Simulation summary

SiH3N(CH3)2(ad) → SiH2N(CH3)2(ad) + H(ad) on Ni/Si-terminated NiSi(111) precovered with CH2CHCH2 at 1.7 × 10¹⁴ cm⁻², in-plane cell area 1.16 nm² by harmonic transition-state theory on rev-vdW-DF2 (remark: this method missed its lab check on clean surfaces' barriers; may be too fast, as any rise to the separated fragments isn't counted) → log10 of the reaction probability per collision from the gas (300 °C, if the layer doesn't block it) 0.0
β-Ga2O3 (C2/m) with Br on 2.78% of the O sites (1.6×10²¹ cm⁻³), periodic array of neutral dopants, site beside 3 Ga (1 of them tetrahedral), at the undoped r2SCAN lattice, no spin-orbit coupling by TASK on r2SCAN geometries (remark: not checked against measurements; forms that distort the whole host were lower) → shift on doping of the lowest level into which the valence band edge splits -0.267 eV, spectral weight of the lowest level into which the valence band edge splits 17 %, shift on doping of the second-lowest level into which the valence band edge splits -0.013 eV, spectral weight of the second-lowest level into which the valence band edge splits 9 %, shift on doping of the third-lowest level into which the valence band edge splits 0.124 eV, spectral weight of the third-lowest level into which the valence band edge splits 65 %
gas-phase reaction Ru(cymene) + Si(NH2)4 → RuH(NHSi(NH2)3)(cymene), second reactant: a molecular model of an amino group; surface modeled: silicon nitride; cymene: p-cymene by PW6B95-D3(BJ)//ωB97X-D3(BJ) (ωB97X-V for some structures) (remark: not checked against measurements; the new group bends back onto the metal, which a surface may not allow) → reaction enthalpy at 298 K -201.6 kJ/mol
an isolated pair of neutral Na and Zn atoms, lowest electronic state found, classical scattering by the repulsive part of the potential, by centre-of-mass energy by scalar-relativistic r2SCAN (remark: not checked against measurements) → momentum-transfer cross section (at 100 eV) 2.79 Å², momentum-transfer cross section (at 300 eV) 1.64 Å², momentum-transfer cross section (at 1000 eV) 0.774 Å², momentum-transfer cross section (at 3000 eV) 0.354 Å²
low-density amorphous InGaZnO4 (4.75 g/cm³), O atom (neighbours Ga at 1.83 Å (which has 4 O), Zn at 1.90 Å (4 O), Ga at 1.96 Å (3 O); 2.8 Å from the defect) at interstitial H (charge -1; as H on metal; nearest metals Ga at 1.5 Å, Ga at 3.6 Å, Ga at 3.6 Å and Zn at 3.9 Å) by HSE06 ΔSCF on r2SCAN geometries (remark: not checked against measurements; a learned potential made the glass; usually not the lowest form at this charge; without the cell's charged background, about 0.2 eV higher per unit of positive charge) → core-level O 1s binding-energy shift (relative to its element's mean in the defect-free film) 0.71 eV
gas-phase ligand exchange Pt(MeCp)(CH3)3 + AlH3 → PtH(MeCp)(CH3)2 + AlH2(CH3) by transition-state theory with Eckart tunneling on ωB97M-V//ωB97X-D3(BJ) (remark: not checked against measurements) → log10 of the reaction probability per collision (100 °C, high-pressure limit) -10.7, log10 of the reaction probability per collision (200 °C, high-pressure limit) -9.6, log10 of the reaction probability per collision (300 °C, high-pressure limit) -8.8, log10 of the reaction probability per collision (400 °C, high-pressure limit) -8.3
amorphous SiO2 surface with an OH density of 4.1 nm⁻², full inhibitor layer of tris(dimethylamino)(methyl)silane (bound by SiMe(NMe2)3 + H* → SiC5H15N2* + C2H7N), 1.45 nm² surface unit cell, packing density 1.4 molecules/nm² by r2SCAN+rVV10 (remark: one patch of a glass that a learned potential made; the slab has a lower form) → mean length of the Si-O bonds to the surface 1.65 Å, mean Bader charge of a molecule's largest adsorbed fragment 0.91 e, change in the cell's dipole moment from the uninhibited surface (positive if its positive end points outward) 0.57 e Å
aqueous cleavage of the Si-O bond of Si(CH3)-O at a corner of the cage Si4O6, whose other corners bear H (a cluster model of a low-k organosilicate) by HF with H3O⁺, 3 more waters included explicitly, 1 mol dm⁻³ etchant with its components already associated, proceeds associatively by ωB97M-V/SMD//B3LYP-D4 (remark: this method missed its lab check) → electronic energy of the reactant complex relative to the separated reactants -30.1 kJ/mol, electronic energy of the first transition state relative to the separated reactants (Si-F forms and 2 H transfers) 6.0 kJ/mol, electronic energy of the intermediate relative to the separated reactants (adduct) -4.5 kJ/mol, electronic energy of the second transition state relative to the separated reactants (Si-O breaks and 2 H transfers) 9.8 kJ/mol, electronic energy of the product complex relative to the separated reactants -113.7 kJ/mol
NiCl2(10-14), reaction Ni(dmpe)* + 2 Cl* → Ni vacancy + NiCl2(dmpe)(g) (dmpe = 1,2-bis(dimethylphosphino)ethane) at a top Ni atom (originally bonded to 5 Cl), 1.44 nm² cell by ωB97M-V//r2SCAN+rVV10 (remark: not checked against measurements; another spin state is close in energy) → desorption energy of the etch product 3.59 eV
vapor-phase CH3OH addition to RuO4 producing RuO3(CH3O)(OH) by transition-state theory with Eckart tunneling on CCSD(T)//ωB97X-D3(BJ) (remark: not checked against measurements; may be far slower at low pressure; its basis overbinds saddles with such heavy atoms, so the barrier is probably too low) → log10 of the rate constant in cm³ molecule⁻¹ s⁻¹ (100 °C, high-pressure limit) -28.9, log10 of the rate constant in cm³ molecule⁻¹ s⁻¹ (200 °C, high-pressure limit) -25.7, log10 of the rate constant in cm³ molecule⁻¹ s⁻¹ (300 °C, high-pressure limit) -23.6, log10 of the rate constant in cm³ molecule⁻¹ s⁻¹ (400 °C, high-pressure limit) -22.0
Cu2O(100) with 5.6 bridging OH per nm² (a model of copper's native oxide), reaction O-H* + MoCl5 → O-MoCl4* + HCl at a full inhibitor layer of bis(dimethylamino)dimethylsilane (bound by SiMe2(NMe2)2 + H* → SiC4H12N* + C2H7N; 1.4 per nm²), 1.43 nm² cell, gas at 10 Pa by transition-state theory on HSE06-D3(BJ)//r2SCAN+rVV10 (remark: not checked against measurements; its electronic state is in doubt; with estimated vibrations) → Arrhenius activation energy of desorption of the gaseous product (400 °C) 0.42 eV, log10 of the rate constant of desorption of the gaseous product in s⁻¹ (400 °C) 12.3
Ru (space group Fm-3m, cubic), Mo replacing Ru at the coherent twin interface with (111) twin plane by DFT (r2SCAN) → Bader charge of Mo (on the site nearest the fault plane) 0.86 e, distance from Mo to its nearest atom (on the site nearest the fault plane) 2.654 Å, Bader charge of Mo (far from the fault) 0.84 e, distance from Mo to its nearest atom (far from the fault) 2.687 Å, relaxation volume (far from the fault) 2.0 Å³
2H-MoS2, H_i defect, 2H polytype, at the measured lattice, charge 0, Cs symmetry, local vibrational mode: the highest of 3, mainly a stretch of S-H by DFT (r2SCAN) (remark: the harmonic and anharmonic values are both rough; the neighbours' giving way would lower it by roughly 3%) → anharmonic fundamental wavenumber (along this mode alone) 1834 cm-1, anharmonic first-overtone wavenumber 3370 cm-1, anharmonic fundamental wavenumber (with D in place of H) 1368 cm-1, anharmonic H/D wavenumber ratio 1.341, anharmonic change of the wavenumber (from the harmonic one) -12.1 %
LuIr3B2 (space group P6/mmm, hexagonal), monocrystalline with (11-20) top facet, current flow in the plane of that facet and normal to [0001], zero surface specularity by RPBE + a Boltzmann size-effect model (remark: not checked against measurements; its bulk resistivity comes from a calculation that missed its lab check; the phonons aren't converged; the lattice has imaginary phonons at 295 K in one or more functionals) → square-wire resistivity at 295 K (5 nm wide) 171 μΩ cm, square-wire resistivity at 295 K (10 nm wide) 143 μΩ cm, square-wire resistivity at 295 K (20 nm wide) 129 μΩ cm
TaC (space group Fm-3m, cubic), diffusion of interstitial H, without tunneling correction, p(H2) = 1 bar, dilute limit assumed, compound formation ignored by PBEsol + harmonic transition-state theory on rescaled r2SCAN geometries and vibrations (remark: not checked against measurements) → log10 of the permeability in atoms/(m s) (100 °C) -11.9, log10 of the permeability in atoms/(m s) (400 °C) 2.0, log10 of the permeability in atoms/(m s) (800 °C) 8.5
gas-phase ion-pair formation e⁻ + LaCl2(NEtMe) → LaCl(NEtMe)⁺ + Cl⁻ + e⁻ by PBE0-D3(BJ)//ωB97X-D3(BJ) (remark: not checked against measurements) → thermochemical threshold energy at 0 K 6.91 eV